## vanadium technetium osmium phosphide (VTcOsP) (space group I-4, #82)
r2SCAN results
net spin moment: 0.00 μB/atom

## rubidium scandium chromium fluoride (Rb$_4$ScCr$_2$F$_{12}$) (space group Imma, #74)
r2SCAN+U results
current spin polarization along the optimal direction: 0.0 %
maximum altermagnetic spin splitting: 0.00 eV
average AM spin splitting: 0.000 eV